Computed values

M-phase (P21/c) ZrO2 (110) film with 8 layers of metal ions and vacuum on both sides, with 1 adsorbed H2O per face in a 39 Å² surface unit cell by r2SCAN+rVV10 (remark: not checked against measurements) → mean cation q_Bader (cation layer 1 from the surface, two-face average) 2.63 e, mean cation q_Bader (cation layer 2 from the surface, two-face average) 2.67 e, mean cation q_Bader (cation layer 3 from the surface, two-face average) 2.67 e, mean cation q_Bader (cation layer 4 from the surface, two-face average) 2.67 e
freestanding (100)-oriented nonpolar Pbcn Hf0.5Zr0.5O2 thin film with a thickness of 6 cation layers, orientation given in the axes of a 4.9 × 5.7 × 5.2 Å cell, Hf planes alternating with Zr planes, both faces clean by r2SCAN+rVV10 (remark: not checked against measurements) → mean cation q_Bader (cation layer 1 from the surface, two-face average) 2.56 e, mean cation q_Bader (cation layer 2 from the surface, two-face average) 2.68 e, mean cation q_Bader (cation layer 3 from the surface, two-face average) 2.68 e
M-phase (P21/c) HfO2 (111) film with 8 layers of metal ions and vacuum on both sides, with 4 adsorbed H2O per face in a 49 Å² surface unit cell by r2SCAN+rVV10 (remark: not checked against measurements) → mean cation q_Bader (cation layer 1 from the surface, two-face average) 2.66 e, mean cation q_Bader (cation layer 2 from the surface, two-face average) 2.65 e, mean cation q_Bader (cation layer 3 from the surface, two-face average) 2.65 e, mean cation q_Bader (cation layer 4 from the surface, two-face average) 2.65 e